Computed values

1. CoPt3Cu2 (space group P3m1), -4.5% biaxial strain in the (11-20) plane, other dimensions held: PBEsol (remark: doubtful) strain energy 105.7 meV per atom
2. Cd2SeTe (space group P3m1), -3% uniaxial strain along [1-100]: bond-order (force field) strain energy 3.528 meV per atom, σ (uniaxial, tension positive) -1.267 GPa
3. HfVS4, isolated sheet, -0.8% uniaxial strain in its plane, at right angles to a shortest lattice vector: MACE-MPA-0 (machine-learned potential) strain energy 0.460 meV per atom, uniaxial stress (tension positive) -0.537 N/m
4. CaCu2O2 (space group I41/amd), +1.6% uniaxial strain along [110], other dimensions held: LDA strain energy 1.123 meV per atom, σ (uniaxial, tension positive) 1.821 GPa